optB86b-vdW gives Ca3HgO in Pm-3m (remark: without LO-TO splitting) a highest phonon wavenumber at q = 0 (without LO–TO splitting) of 280 1/cm. MACE-MPA-0 (machine-learned potential) predicts that HgSc4P4Te in R3m (remark: without LO-TO splitting) has a highest phonon wavenumber at q = 0 (without LO–TO splitting) of 335 1/cm. PET-OMat-S (machine-learned potential) predicts that Gd2YMn4Sn4 in Immm (remark: not the ground state; without LO-TO splitting) has a highest phonon wavenumber at q = 0 (without LO–TO splitting) of 217 1/cm. DFT (PBEsol) gives NbZnCd2In3 in C2/m (remark: without LO-TO splitting) a highest phonon wavenumber at q = 0 (without LO–TO splitting) of 214 1/cm. SevenNet-l3i5+D3(BJ) (machine-learned potential) predicts that C24H15F6O8PSe8 in P-1 (remark: without LO-TO splitting) has a highest phonon wavenumber at q = 0 (without LO–TO splitting) of 3537 1/cm. MACE-MPA-0 (machine-learned potential) predicts that cubic Laves phase ZrCo2 ((001) biaxial strain, ε = +1%) (remark: without LO-TO splitting) has a highest phonon wavenumber at q = 0 (without LO–TO splitting) of 274 1/cm. MACE-MPA-0 (machine-learned potential) gives Li2CdSiSe3Te in Cm (remark: without LO-TO splitting) a highest phonon wavenumber at q = 0 (without LO–TO splitting) of 380 1/cm. MACE-MPA-0 (machine-learned potential) predicts that Rh3Ni7 in C2/m (remark: without LO-TO splitting) has a highest phonon wavenumber at q = 0 (without LO–TO splitting) of 231 1/cm. WC gives cubic NaNbO3 (pressure: 2 GPa) (remark: without LO-TO splitting) a highest phonon wavenumber at q = 0 (without LO–TO splitting) of 548 1/cm. DFT (PBEsol) gives ordered Cd0.5Mg0.5Se0.5Te0.5 in R3m (remark: without LO-TO splitting) a highest phonon wavenumber at q = 0 (without LO–TO splitting) of 246 1/cm. PET-OMAD-S (machine-learned potential) gives BeMg4Se5 in I-4 (remark: without LO-TO splitting) a highest phonon wavenumber at q = 0 (without LO–TO splitting) of 445 1/cm. DFT (PBEsol) gives ordered NbGa0.75Al0.25 in Pmm2 (remark: without LO-TO splitting) a highest phonon wavenumber at q = 0 (without LO–TO splitting) of 421 1/cm. DFT (PBEsol) gives Mg4La4Al3CdIn4 in P-43m (remark: without LO-TO splitting) a highest phonon wavenumber at q = 0 (without LO–TO splitting) of 213 1/cm. DFT (PBEsol) gives Y3NbO7 in Cmcm (remark: without LO-TO splitting) a highest phonon wavenumber at q = 0 (without LO–TO splitting) of 894 1/cm. SevenNet-0 (machine-learned potential) predicts that Fe2Co5 in R-3m (remark: without LO-TO splitting) has a highest phonon wavenumber at q = 0 (without LO–TO splitting) of 359 1/cm. MACE-MPA-0 (machine-learned potential) predicts that PtAuIn3 in P2/m (remark: without LO-TO splitting) has a highest phonon wavenumber at q = 0 (without LO–TO splitting) of 156 1/cm. rVV10 gives TaF3Br in C2/m (remark: without LO-TO splitting) a highest phonon wavenumber at q = 0 (without LO–TO splitting) of 633 1/cm. PET-OMat-S (machine-learned potential) gives VB4 in Immm (remark: without LO-TO splitting) a highest phonon wavenumber at q = 0 (without LO–TO splitting) of 871 1/cm. SevenNet-l3i5 (machine-learned potential) gives WRh4 in I4/m (remark: without LO-TO splitting) a highest phonon wavenumber at q = 0 (without LO–TO splitting) of 194 1/cm. PET-OMat-S (machine-learned potential) predicts that AuZn5 in P21/m (remark: without LO-TO splitting) has a highest phonon wavenumber at q = 0 (without LO–TO splitting) of 188 1/cm. PET-MAD-S 1.6 (machine-learned potential) gives V8Ag in I4/mmm (remark: without LO-TO splitting) a highest phonon wavenumber at q = 0 (without LO–TO splitting) of 292 1/cm. r2SCAN+D3(BJ) gives C3H20N4O10 in Fmm2 (pressure: 3 GPa) (remark: without LO-TO splitting) a highest phonon wavenumber at q = 0 (without LO–TO splitting) of 3526 1/cm. SevenNet-0 (machine-learned potential) predicts that EuMgAl3 in I-4m2 (remark: without LO-TO splitting) has a highest phonon wavenumber at q = 0 (without LO–TO splitting) of 336 1/cm. r2SCAN meta-GGA gives InCuAl2O4 in P-6m2 (under uniaxial strain of -1.5% in the [11-20] direction) (remark: without LO-TO splitting) a highest phonon wavenumber at q = 0 (without LO–TO splitting) of 818 1/cm. SevenNet-l3i5 (machine-learned potential) gives Ta3As2 in P4/m (remark: without LO-TO splitting) a highest phonon wavenumber at q = 0 (without LO–TO splitting) of 256 1/cm. r2SCAN meta-GGA gives Ir2HgGa in Fm-3m (remark: without LO-TO splitting) a highest phonon wavenumber at q = 0 (without LO–TO splitting) of 171 1/cm. r2SCAN meta-GGA gives Co4Mn3Fe in Im-3m (remark: without LO-TO splitting) a highest phonon wavenumber at q = 0 (without LO–TO splitting) of 321 1/cm. PET-OMAD-S (machine-learned potential) gives ordered Ba0.5Ca0.5HgAs in P-3m1 (remark: without LO-TO splitting) a highest phonon wavenumber at q = 0 (without LO–TO splitting) of 165 1/cm. DFT (PBEsol) predicts that a 2D sheet of ordered BiOCl0.5Br0.5 (ε_biax = -1% in plane) (remark: without LO-TO splitting) has a highest phonon wavenumber at q = 0 (without LO–TO splitting) of 532 1/cm. DFT (PBEsol) gives Pb5MgSe3S3 in P4/mmm (remark: without LO-TO splitting) a highest phonon wavenumber at q = 0 (without LO–TO splitting) of 244 1/cm. SevenNet-0 (machine-learned potential) predicts that BeCu2ZrS4 in I-42m (remark: without LO-TO splitting) has a highest phonon wavenumber at q = 0 (without LO–TO splitting) of 512 1/cm. DFT (PBEsol) predicts that Zr5Au3 in P4/mmm (remark: without LO-TO splitting) has a highest phonon wavenumber at q = 0 (without LO–TO splitting) of 211 1/cm.